DFT results

PBEsol on HSE06 geometries gives a complex of an O vacancy and an O vacancy (V_O–V_O) in monoclinic zirconia (charge -1, spin 1/2, on the O site with 4 Zr at a mean 2.21 Å and the O site with 4 Zr at a mean 2.21 Å, about Ci symmetry, nucleus: O with 3 Zr at 2.05 to 2.13 Å, 3.66 Å from the atom with the most spin, mean of 2 alike) an isotropic ¹⁷O hyperfine coupling a of -1.77 MHz, an axial ¹⁷O hyperfine coupling b (A∥ = a + 2b) of -1.35 MHz, a quadrupole coupling eQVzz/h of ¹⁷O of 0.31 MHz and a net spin on the atom (in its Voronoi cell) of 0.026 electrons.
HSE06 predicts that a complex of a B substitutional on Si and an As substitutional on Si (B_Si–As_Si) in alpha-quartz silica [P3221] (charge -1, spin 1/2, about C1 symmetry, nucleus: O with 1 Si at 1.60 Å and 1 As at 1.89 Å, 1.89 Å from the atom with the most spin) (remark: this charge is never the stable one) has an isotropic ¹⁷O hyperfine coupling a of -154 MHz, an axial ¹⁷O hyperfine coupling b (A∥ = a + 2b) of -36.5 MHz, a quadrupole coupling eQVzz/h of ¹⁷O of -5.81 MHz, a field-gradient asymmetry η of 0.65, a net spin on the atom (in its Voronoi cell) of 0.218 electrons and a net s spin on the atom (in its PAW sphere) of 0.018 electrons.
DD-PBE0 on HSE06 geometries gives a complex of an Al vacancy and a C substitutional on Al (V_Al–C_Al) in α-alumina (charge +1, spin 3/2, about C1 symmetry, nucleus: O with 3 Al at 1.87 to 1.94 Å, 5.13 Å from the atom with the most spin, mean of 2 alike) (remark: a state with opposed spins is lower; the ground state is unsure) an isotropic ¹⁷O hyperfine coupling a of -18.4 MHz, an axial ¹⁷O hyperfine coupling b (A∥ = a + 2b) of -42.1 MHz, a quadrupole coupling eQVzz/h of ¹⁷O of -13.9 MHz and a net spin on the atom (in its Voronoi cell) of 0.818 electrons.
r2SCAN on HSE06 geometries gives a C substitutional on La (C_La) in hexagonal lanthanum oxide (charge +3, spin 1, about C1 symmetry, nucleus: O with 1 C at 1.28 Å and 3 La at 2.67 to 3.18 Å, 3.13 Å from the atom with the most spin) (remark: a lower, rearranged state exists; not fully relaxed; in a test radical the isotropic part was over 25% off the all-electron value) an isotropic ¹⁷O hyperfine coupling a of -9.57 MHz and an axial ¹⁷O hyperfine coupling b (A∥ = a + 2b) of -4.67 MHz.